compound & space group & system & functional & remark & isotropic part of the ¹³⁹La hyperfine tensor [MHz] & anisotropic HF constant b of ¹³⁹La (defined by A∥ = a + 2b) [MHz] \\
\hline
hexagonal lanthanum sesquioxide & P$\bar{3}$m1 & Ge substitutional on La, charge -2, spin 1/2, about C1 symmetry, nucleus: La with 7 O at 2.33 to 3.15 Å, 3.71 Å from the atom with the most spin & PBEsol on HSE06 geometries & this charge is never the stable one; the isotropic part lacks core polarization & 18.6 & 4.10 \\